Simulation summary

When PbO2 in I4/m (-4.5% uniaxial strain along [110]) is calculated with CHGNet 0.3.0 (machine-learned potential), the lowest zone-centre optic mode frequency (negative when imaginary) is 52.36 cm-1.
We ran PET-OMat-S (machine-learned potential) on FeNi$_3$B$_2$ in Fmm2, no. 42 (remark: not the ground state) and found that its lowest zone-centre optic mode frequency (negative when imaginary) is 99.21 cm-1.
We ran HSE06 hybrid DFT on Pt$_3$CuAl$_2$ in P3m1, no. 156 and found that its lowest zone-centre optic mode frequency (negative when imaginary) is 33.13 cm-1.
We ran MACE-MPA-0 (machine-learned potential) on CaY2SnO6 in R3 (+4.5% biaxial strain in the (10-10) plane, other dimensions held) and found that its lowest zone-centre optic mode frequency (negative when imaginary) is 112.5 cm-1.
We ran r2SCAN meta-GGA on Pt2Pd2Mg in Immm and found that its lowest zone-centre optic mode frequency (negative when imaginary) is 67.19 cm-1.
When normal spinel Zn2SnO4 in Fd-3m (on the lattice of Zn2PbO4) is calculated with MACE-MPA-0 (machine-learned potential), the lowest zone-centre optic mode frequency (negative when imaginary) is 85.90 cm-1.
When V$_6$Mo in R$\bar{3}$, no. 148 (under biaxial strain of -1.5% in the (0001) plane) is calculated with DFT (PBEsol), the lowest zone-centre optic mode frequency (negative when imaginary) is 158.3 cm-1.
We ran EAM (force field) on TaNi5 in Cmmm (-2.25% biaxial strain in the (001) plane) and found that its lowest zone-centre optic mode frequency (negative when imaginary) is 142.6 cm-1.
When MgBeCd$_4$Se$_2$Te$_4$ in C2, no. 5 (+2% strain along the [010] axis, no transverse cell relaxation) is calculated with DFT (PBEsol), the lowest zone-centre optic mode frequency (negative when imaginary) is 36.03 cm-1.
When ditantalum silicide (Ta$_2$Si) in I4/mcm, no. 140 (under biaxial strain of -2.4% in the (110) plane) is calculated with DFT (PBEsol), the lowest zone-centre optic mode frequency (negative when imaginary) is 115.7 cm-1.
We ran vdW-DF2 on NiAs-type barium oxide (under biaxial strain of -1% in the (10$\bar{1}$0) plane) and found that its lowest zone-centre optic mode frequency (negative when imaginary) is 76.41 cm-1.
When Zr$_4$CN in Cmmm, no. 65 (under biaxial strain of +2% in the (010) plane) is calculated with HSE06 hybrid DFT, the lowest zone-centre optic mode frequency (negative when imaginary) is 78.49 cm-1.
When Sb$_2$Se$_2$Te in R3m, no. 160 (+2.4% strain along the [1$\bar{1}$00] axis, no transverse cell relaxation) is calculated with SevenNet-l3i5+D3(BJ) (machine-learned potential), the lowest zone-centre optic mode frequency (negative when imaginary) is 34.66 cm-1.
When GeSn9 in R3m (+3% biaxial strain in the (0001) plane, other dimensions held) is calculated with SevenNet-l3i5 (machine-learned potential), the lowest zone-centre optic mode frequency (negative when imaginary) is 18.90 cm-1.
We ran LC-ωPBE on Li3LaAs2 in P-3m1 and found that its lowest zone-centre optic mode frequency (negative when imaginary) is 119.5 cm-1.
We ran DFT (PBEsol) on FePt$_2$Ni in P4/mmm, no. 123 (under biaxial strain of +1% in the (001) plane) and found that its lowest zone-centre optic mode frequency (negative when imaginary) is 106.0 cm-1.
We ran EAM (force field) on Ta2W2Cu in C2/m and found that its lowest zone-centre optic mode frequency (negative when imaginary) is 82.35 cm-1.
We ran PET-OMAD-S (machine-learned potential) on GaAlP2 in R3m (-0.75% biaxial strain in the (0001) plane) and found that its lowest zone-centre optic mode frequency (negative when imaginary) is 84.31 cm-1.
When Sr$_2$LaCu in P4mm, no. 99 is calculated with DFT (PBEsol), the lowest zone-centre optic mode frequency (negative when imaginary) is 51.55 cm-1, the phonon contribution to the basal-plane electrical resistivity at room temperature is 131.2 uOhm cm, the phonon-limited electrical resistivity ρ$_c$ at room temperature is 155.9 uOhm cm, the dimensionless electron–phonon coupling λ$_{el}$-ph is 0.765 and the electron MFP at room temperature is 1.593 nm.
When BaScZn$_4$ in Pmmm, no. 47 is calculated with DFT (PBEsol), the lowest zone-centre optic mode frequency (negative when imaginary) is 77.27 cm-1.
We ran DFT (PBEsol) on W$_2$IrNi in Pmm2, no. 25 and found that its lowest zone-centre optic mode frequency (negative when imaginary) is 94.50 cm-1.
We ran DFT (PBEsol) on Ga$_7$P$_2$As$_2$Sb$_3$ in I$\bar{4}$m2, no. 119 and found that its lowest zone-centre optic mode frequency (negative when imaginary) is 40.20 cm-1, its mean phonon thermal conductivity κ$_{ph}$ at a temperature of 300 K is 14.72 W/(m K), its κ$_L$ perpendicular to c at room temperature is 17.70 W/(m K) and its direction-averaged lattice contribution to the thermal conductivity at room temperature with every element isotopically pure is 14.99 W/(m K).
We ran DFT (PBEsol) on Sc$_2$InY$_3$N$_6$ in P$\bar{3}$m1, no. 164 and found that its lowest zone-centre optic mode frequency (negative when imaginary) is 76.21 cm-1.
We ran r2SCAN+D3(BJ) on 1T-vanadium diselenide (under biaxial strain of +1.6% in the (0001) plane) and found that its lowest zone-centre optic mode frequency (negative when imaginary) is 114.5 cm-1.
We ran HSE12s on Co$_2$AlSi in P4/mmm, no. 123 and found that its lowest zone-centre optic mode frequency (negative when imaginary) is 219.7 cm-1.
When Cu$_3$Ti in Fm$\bar{3}$m, no. 225 is calculated with HSE06 hybrid DFT, the lowest zone-centre optic mode frequency (negative when imaginary) is 147.6 cm-1.
We ran DFT (PBEsol) on Hf$_2$TiAlC$_4$ in Pmmm, no. 47 and found that its lowest zone-centre optic mode frequency (negative when imaginary) is 128.1 cm-1, its dimensionless electron–phonon coupling λ$_{el}$-ph is 0.460 and its electron MFP at room temperature is 7.210 nm.
When ordered HgS$_{0.2}$Te$_{0.8}$ in Imm2, no. 44 is calculated with PET-OMAD-S (machine-learned potential), the lowest zone-centre optic mode frequency (negative when imaginary) is 13.02 cm-1.
We ran HSE06+D3 on sulfuryl chloride (SO$_2$Cl$_2$) in Fdd2, no. 43 (external pressure of 6 GPa) and found that its lowest zone-centre optic mode frequency (negative when imaginary) is -59.56 cm-1.
We ran r2SCAN meta-GGA on Y$_6$In$_3$PN$_2$ in C2/m, no. 12 (lattice parameters set to Sc$_6$In$_3$PN$_2$ values) and found that its lowest zone-centre optic mode frequency (negative when imaginary) is 68.36 cm-1.
When thortveitite-type indium germanate in C2/m, no. 12 (+3.6% shear deformation between [100] and [010]) is calculated with HSE06 hybrid DFT, the lowest zone-centre optic mode frequency (negative when imaginary) is 42.47 cm-1.
We ran MACE-MPA-0 (machine-learned potential) on TiNi$_2$Al in Fm$\bar{3}$m, no. 225 and found that its lowest zone-centre optic mode frequency (negative when imaginary) is 132.7 cm-1.